Simulation summary

When a titanium-for-silicon substitution neighboring an aluminum-for-silicon substitution (TiSi–AlSi) in β-trisilicon tetranitride (charge 0, spin 1/2, about C1 symmetry, nucleus: N with 2 Si at 1.77 Å and 1 Al at 1.90 Å, with the most spin) is calculated with HSE06, the p contribution to the site's PAW-sphere spin magnetisation is 0.461 electrons.
We ran ωB97X-D3(BJ) on the transition state of the gas-phase protolysis Ir(acac)3 + CH3OH → Ir(CH3O)(acac)2 + Hacac (singlet path; Hacac: acetylacetone (enol), acac: acetylacetonate) and found that its r_H–O (forming bond) is 0.98 Å and its MBO(H···O) for the bond being formed is 0.90.
We ran PBEsol on the band of the Ta-O stretch of O bonded to Hf and Ta (one mode per cell) at the reacting site after the step O-H* + TaCl5 → O-TaCl4* + HCl on hydroxylated (-111)-oriented monoclinic HfO2 surface with 2.3 × 10¹⁴ terminal and 2.3 × 10¹⁴ bridging OH per cm² (A_cell = 1.3 nm²) (remark: not checked against measurements; the product may have lower forms; rough, from few k-points) and found that its in-plane IR intensity per cell (x + y) is 310 km/mol.
When a cobalt interstitial defect (Co(i)) in alpha-aluminum(III) oxide (charge 0, spin 1/2, about C1 symmetry, nucleus: Al with 5 O at 1.81 to 2.22 Å and 1 Co at 2.07 Å, 2.07 Å from the atom with the most spin) is calculated with HSE06 (remark: this charge is never the stable one), the ²⁷Al nuclear quadrupole coupling constant (NQCC) is -18.6 MHz, the quadrupole asymmetry parameter is 0.07, the spin density integrated over the atom's Voronoi cell is -0.088 electrons, the integrated s spin density inside the atomic PAW sphere is -0.039 electrons, the p contribution to the site's PAW-sphere spin magnetisation is -0.030 electrons and the d contribution to the site's PAW-sphere spin magnetisation is -0.006 electrons.
We ran r²SCAN+rVV10 on one scandium atom on an unsupported 1T-phase PtS2 monolayer with one sulfur vacancy on the upper side (remark: not checked against measurements; at its deepest site the atom has taken the place of one Pt, which it pushed off; a lower state that displaces an atom of the sheet isn't counted) and found that its activation energy for penetration of the sheet from its lowest-energy site is 2.00 eV.
We ran PBE0-D3(BJ) on r²SCAN+rVV10 geometries on the reaction Si-CH3 + HBr → Si-Br + CH4 of one molecule with one Si-CH3 bond in organosilicate glass (SiCOH) with one methyl group to each Si (modelled as Si22C22O33H66) (at one 1.85 Å bond picked for a low product, with the attacked Si bonded to 2 O and 2 C, and the leaving C to 3 H and 1 Si at angles of 111°, 111° and 112° to the bond) (remark: not checked against measurements; the glass is a bond-switching model) and found that its reactant complex energy with respect to the isolated molecule and the empty glass is -0.34 eV.
When the removal of one surface atom as CBr2(g) on diamond(100)-(2×1), with one H on each dimer atom, after replacing 7.9 H per nm² by Br (A = 1.01 nm² per surface cell) is calculated with r²SCAN+rVV10 (remark: not checked against measurements; an upper bound), the E_rem, lowest value among the sites found, any ligands sourced from the surface is 8.42 eV.
We ran r2SCAN on Si on Y's site next to a vacancy of O in cubic Y2O3 (Ia-3) (charge +3, C1 symmetry, local vibrational mode: the 3rd highest of 4, mainly a stretch of O-Si) and found that its fractional contribution to the kinetic energy of the mode from one oxygen atom located 1.69 Å from the defect silicon is 0.63, its kinetic energy distribution (KED) fraction for the Si atom in the defect is 0.30 and its angle between ⟨111⟩ and the displacement of the defect Si atom is 7 °.